Computed values

As measured, ZnSnSb2 (I-42d) has a band gap of 0.4 eV (chalcopyrite, 298 K).
Task: estimate the evGW@r²SCAN result for ZnSnSb2 [I-42d].
Answer: calculated bandgap energy 0.5 eV

Q: What does PBEsol give for the cesium molybdenum iodide Cs2MoI6 [P-3m1]?
A: The electronic density of states near the Fermi level (within about 0.4 eV) is 0.424 states/eV per atom, the spin polarization near the Fermi level is 85.96 % and the largest on-site spin moment is 1.635 Bohr magnetons.